DFT results

hydrogenated amorphous silicon carbonitride (a-SiCN:H, 21 at.% H, Si46N32C26H28 cell), one HCl molecule, at one cell's bottleneck, in a ring of 10 Si, 6 C and 4 N atoms, centred 1.77 Å from the nearest atom of the undisturbed glass, closest contact H to H 1.42 Å
functional: r2SCAN+rVV10
remark: not checked against measurements; the glass is a bond-switching model; for the intact gas, which may also react with the glass; counted from a lower form of the glass
overall diffusion barrier along the optimal minimum-energy path (MEP) through the glass, referenced to the lowest-energy site: 1.48 eV

amorphous GeS2 network, one Ne atom
functional: rev-vdW-DF2 on r2SCAN+rVV10 geometries
remark: not checked against measurements; a learned potential made the glass; in some cells the top is approximate, as no saddle converged, or a lower site may be missing, or the barrier is only a lower bound for its path
median migration energy E_m of 5 model cells (deepest site to the peak of the lowest-barrier path across the glass): 0.35 eV

amorphous ZnSnO3 network, one Ne atom, at one cell's bottleneck, in a ring of 2 Sn, 4 Zn and 6 O atoms, centred 1.44 Å from the nearest atom of the undisturbed glass, closest contact Ne to O 2.18 Å
functional: r2SCAN on r2SCAN+rVV10 geometries
remark: not checked against measurements; a learned potential made the glass; bonds of the glass change; the energy may include a settling of the glass
overall diffusion barrier along the optimal minimum-energy path (MEP) through the glass, referenced to the lowest-energy site: 2.31 eV